DFT results

HSE06 predicts that double perovskite barium lutetium tantalate (remark: without LO-TO splitting) has a top zone-centre optical mode of 837 cm^-1.
HSE06+D3(BJ) gives BiSbSe2Te (P21/m, #11) (at 3 GPa) a V/N of 26.5 A^3/atom.
r2SCAN+rVV10 gives CaTi2Se5 (C2, #5) a D(E) averaged from about 0.4 eV below to about 0.4 eV above EF of 0.177 states/eV per atom.
PBEsol+SOC predicts that CsRbV2N4 (F-43m, #216) has a ΔEf of -0.84 eV per atom.
r2SCAN gives YScO3 (yttrium scandate) (Imma, #74) (at 15 GPa) a lattice constant a of 5.435 Å, a lattice parameter b of 7.819 Å, a lattice constant c of 5.444 Å, a density ρ of 5.222 g/cm^3, a mean nearest-neighbour (NN) spacing of 2.056 Å and a minimum distance from Sc to its nearest neighbors of 2.012 Å. Experimentally, YScO3 (perovskite, Pnma) at ambient pressure has a density of 4.931 g/cm³ (from unit-cell volume).
r2SCAN predicts that B1 indium nitride (-0.5% uniaxial strain along [111]) has a calculated minimum vertical band gap of 1.256 eV. In the lab, unstrained InN (P63mc) shows a band gap of 0.67 eV.
PBEsol predicts that Ba3MgO4 (Cmmm) (remark: without LO-TO splitting) has a top zone-centre optical mode of 453 cm^-1.
r2SCAN0 gives ordered GaAs0.8Sb0.2 (I-4m2, #119) a calculated bandgap energy of 1.91 eV.
vdW-DF-C09 predicts that orthorhombic Ti3Sn has a D(E) averaged from about 0.2 eV below to about 0.2 eV above EF of 0.966 states/eV per atom.
PBEsol predicts that AlGaO2 (Imm2) has a max. Γ phonon freq. (computed cell) of 719.3 cm^-1.
PBEsol gives Ti2MoAu (P4/mmm, #123) an elastic Debye temperature θD of 289.5 K.
LC-ωPBE predicts that SrSiO3 (strontium metasilicate) (Pm-3m, #221) has a calculated minimum vertical band gap of 11.23 eV.